Simulation summary

| compound | symmetry | system | theory | remark | result |
|---|---|---|---|---|---|
| Y<sub>8</sub>GaGe<sub>3</sub>Te<sub>4</sub> | R-3m, #166 | neutral V<sub>Y</sub> defect (next to 3 Ge and 3 Te), cell size N<sub>atoms</sub> = 32 | r2SCAN | - | mean outward relaxation of the nearest neighbours around the defect -0.006 Å; greatest distance moved by any host atom 0.102 Å |
| YCuS<sub>2</sub> | P2<sub>1</sub>2<sub>1</sub>2<sub>1</sub>, #19 | - | HSE06 | - | calculated energy gap 2.11 eV |
| (10-10) Mg<sub>5</sub>In surface | R32, #155 | 6.3 Å thick film | r2SCAN | - | mean NN distance 3.050 Å; vertical distance between the film's topmost and bottommost nuclei 4.767 Å; smallest interatomic separation 3.001 Å |
| TaMn<sub>4</sub>Rh | F-43m, #216 | vanadium dopant on a Mn site, 1/16 substitution | PBEsol | doubtful: the average over energy may be far from the value at the Fermi level itself, and can even change the other way | electronic DOS in a window of about ±0.4 eV centered on the Fermi energy 1.207 states/eV per atom |